With HSE06, we obtain for LaMnAl6 in #123 (remark: doubtful; without LO-TO splitting) a highest-frequency Γ mode without LO–TO splitting of 402 1/cm.
With SevenNet-l3i5+D3(BJ) (machine-learned potential), we obtain for Pb2LaNbO6 in C2/m (remark: without LO-TO splitting) a highest-frequency Γ mode without LO–TO splitting of 711 1/cm.